Calculated properties

## NH2/NH-terminated β-Si3N4(0001) (6.0 NH2 nm⁻², 6.0 NH nm⁻²), band of the N-H stretch of hydrogen-bonded NH2 bonded to Hf and Si (one mode per cell) at the reacting site before the step N-H* + N-HfCl3* → (N)2HfCl2* + HCl (earlier: HfCl4 binds at N-H and loses Cl as HCl), cell covering 1.5 square nanometres
r²SCAN+rVV10 results
remark: not checked against measurements
IIR per cell (E ⊥ surface): 30 km/mol

## AlN with dual cation substitution by Mg (8.33%) and Si (8.33%) in the layered-hexagonal (h-BN-type) phase, layers held planar, epitaxial constraint: wurtzite-phase (0001), biaxial strain -1%, single quasirandom configuration, Al40Mg4Si4N48
HSE06 on r²SCAN+rVV10 geometries results
remark: not checked against measurements
relative energy with respect to the wurtzite film: 495.3 meV per formula unit

## Ni3Si (Pm-3m), chemical (antisite) disorder, long-range order 0.74, with 1 for full order and 0 for random, initialized ferromagnetically, frozen ions, averaged over directions, 1/ρ = 1/ρ↑ + 1/ρ↓
LDA + Kubo-Greenwood on PBEsol geometries results
remark: not checked against measurements; spin mixing could raise it; unreliable and perhaps mostly an artifact, as the method gives even the perfect crystal a sizable resistivity; the host has few or slow carriers, so it may be off severalfold
ρ_res: 125 uOhm cm

## alpha-Al2O3 (R-3c), complex formed by an aluminum-site vacancy and a carbon-for-aluminum substitution (VAl–CAl), lowest-energy configuration for each charge state
DD-r²SCAN results
remark: not checked against measurements
minimum eigenvalue of the elastic dipole tensor P(q = -2), electron chemical potential at the VBM (positive for a defect that expands the host): 8.5 eV
elastic dipole P_mid (intermediate eigenvalue, positive for outward expansion of the crystal), charge -2, EF = VBM: 10.7 eV
largest elastic dipole eigenvalue at charge -2, Fermi energy at the valence-band maximum (positive if the lattice expands): 10.7 eV

## aqueous oxidation of the Si-H bond of an edge Si(OH)-H group on an H-capped ten-atom silicon cage modelling the Si(100) face, by H2O2 with HCl, 3 additional explicit waters, 1 M preassociated etchant, alternative (not the lowest) path, one-step oxidation
PBE0-D3(BJ)/SMD//B3LYP-D4 results
remark: this method missed its lab check
activation free energy at 25 °C (largest rise from the reactants or any earlier minimum): 93.7 kJ/mol

## amorphous Ga-Zn-O with Ga:Zn = 1:2, O atom (bonded to 1 Ga and 2 Zn at 1.84 to 2.01 Å), pristine, quenched model 7
LAK on r²SCAN geometries results
remark: such values missed their lab check; a learned potential made the glass
NQCC C_Q for ¹⁷O: -3.62 MHz

## a free-standing (100) film of 8 cation layers cut from tetragonal (P42/nmc) Hf0.5Zr0.5O2, indexed on a 3.6 × 3.6 × 5.2 Å cell, Hf and Zr in alternate planes, with 3 HF taken up on each face per 37 Å² cell
r²SCAN+rVV10 results
remark: not checked against measurements; it may have no barrier to the lower form; sensitive to the arrangement of H; only metastable
vertical distance from cation layer 7 to cation layer 8, counted from the face where the vacuum level is higher: 1.669 Å

## c-BN, bromine-for-nitrogen substitution (BrN)
HSE06 results
closest bromine–boron distance, charge state -1: 1.85 Å
off-center displacement of Br (charge state -1): 0.05 Å
closest bromine–boron distance, charge state -2: 1.85 Å
off-center displacement of Br (charge state -2): 0.05 Å